Simulation summary

[r²SCAN] Ag2SbAlSe4 (Ama2): volume = 27.7 Å³/atom
[PBEsol] CdCu4S5 (I-4): formation energy = -0.27 eV/atom
[BEEF-vdW] barium lanthanum tantalum oxide Ba2LaTaO6 (R-3), under uniaxial strain of +1.5% in the [1-100] direction: energy relative to the unstrained cell = 0.469 meV/atom, uniaxial stress, positive in tension = 1.577 GPa
[PBEsol] Sn2Se3Te (P-6m2): density of states within about 0.4 eV of the Fermi level = 0.458 states/eV per atom